Task: estimate the DD-PBE0 on HSE06 geometries result for the F–Y complex (F_O–Y_Hf) in ordered Hf0.5Zr0.5O2 in No. 7 (polar orthorhombic phase, Hf and Zr in alternate (001) planes, charge -1, spin 1/2, on the O site with 1 Hf and 2 Zr at a mean 2.11 Å, about C1 symmetry, nucleus: O with 2 Zr at 2.14 to 2.17 Å and 2 Hf at 2.14 to 2.19 Å, 2.17 Å from the atom with the most spin) (remark: this charge is never the stable one).
Answer: ¹⁷O hyperfine coupling (Axx + Ayy + Azz)/3 -2.60 MHz, axial component of the ¹⁷O hyperfine tensor, (A∥ − A_iso)/2 -6.85 MHz, electric quadrupole interaction constant eQV_zz/h of O-17 -0.75 MHz and integrated spin magnetization in the atom's Voronoi volume 0.084 electrons

Q: What does rev-vdW-DF2//r2SCAN+rVV10 give for the reaction Br(g) → Br(surface) on (111) surface of CoSi2, terminated by a Si-Co-Si trilayer and initially bare, after adsorbing 0.9 Br per square nanometre (1.10 nm² surface cell) (remark: not checked against measurements)?
A: The mean energy of reaction for building up this coverage from zero is -2.87 eV.